{"compound": "HoNi5Ge3", "space_group": "Pnma, orthorhombic", "method": "r2SCAN", "remark": "4f levels left out", "computed band gap [eV]": 0.00}
{"compound": "Ta6Mn5Ir", "space_group": "Immm", "method": "r2SCAN", "computed band gap [eV]": 0.00}
{"compound": "Hg(AsF6)Br", "space_group": "P1, triclinic", "method": "HSE06", "computed band gap [eV]": 3.08}
{"compound": "Y5In2O", "space_group": "Pnma", "method": "r2SCAN", "computed band gap [eV]": 0.00}
{"compound": "Ti6VRh5", "space_group": "Cmmm, orthorhombic", "method": "r2SCAN", "computed band gap [eV]": 0.00}
{"compound": "SrLa2Pt9", "space_group": "R-3m, rhombohedral", "method": "r2SCAN", "computed band gap [eV]": 0.00}
{"compound": "C12H8CuN4O2", "space_group": "P-1, triclinic", "method": "r2SCAN+rVV10", "computed band gap [eV]": 1.63}
{"compound": "KTlPaBr6", "space_group": "P-31c", "method": "r2SCAN+rVV10", "computed band gap [eV]": 1.23}